Calculated properties

Al2MgO4 spinel
functional: DD-RSH-CAM
theoretical E_gap: 9.35 eV